At the RPBE//r²SCAN+rVV10 level, the reaction B2H6(g) → BH3* + BH3(g) (dissociative adsorption) at two neighbouring rebonded atoms at a step's foot (bare Si and bare Si) on stepped silicon (001)-(2×1) surface, rebonded SB edge structure, all other surface sites capped by H (4.73 nm² simulation cell) (remark: not checked against measurements) shows a pre-reaction adsorption energy, negative when bound of 0.10 eV.
At the rev-vdW-DF2//r²SCAN+rVV10 level, the reaction H(g) + F* → HF(g) (abstraction by a radical) at a surface C atom on diamond(001)-2×1, otherwise covered with H (C-H at a neighbouring site, 1.01 nm² periodic surface cell) (remark: not checked against measurements) shows a pre-reaction adsorption energy, negative when bound of -0.07 eV, a net reaction energy including product desorption, from separated reactants to separated products of -0.75 eV, a pre-desorption reaction energy, from separated reactants to adsorbed products of -1.25 eV and a desorption energy E_des (gaseous product) of 0.50 eV.
At the r²SCAN+rVV10 level, the reaction O-H* + AlEt3 → O-AlEt2* + C2H6 (first ligand exchange) on hydroxylated m-ZrO₂(1̄11) surface with 4.5 nm⁻² of bridging OH (computational cell spanning 1.33 nm^2) (remark: not checked against measurements; includes a rearrangement of the surface) shows a reactant E_ad (negative for exothermic adsorption) of -2.23 eV.
At the HSE06-D3(BJ)//r²SCAN+rVV10 with a ωB97M-V cluster correction level, the etch step (*Si)2SiCl2 + HCl(g) → (*Si)SiCl3 + *SiH (HCl breaking the Si-Si back bond; once the site has reacted with 1 HCl) on chlorine-passivated Si₀.₅Ge₀.₅(100)-2×1 surface with a single Cl bonded to every dimer atom (scission of the 2.38 Å bond at the Si center initially coordinated by Cl (2.06 Å), Cl (2.07 Å), Si (2.36 Å) and Si (2.38 Å), 1.22 nm² cell) (remark: not checked against measurements; includes the strain of a crowded layer; one random arrangement of the alloy) shows an initial-state adsorption energy E_ad (negative for binding) of -0.17 eV.